Calculated properties

crystal, functional, remark, "energy change of the surface reaction, each species adsorbed on its own [eV]"
CH3NC(a) → CH2NC(a) + H(a) on the W(110) facet, RPBE//rev-vdW-DF2, not checked against measurements, 0.15